First-principles data

Within HSE06, orthorhombic K2SnAs2 (space group Ibam) (remark: doubtful: it includes the strain energy of another functional's geometry) is found to have a formation energy per atom of -0.48 eV per atom.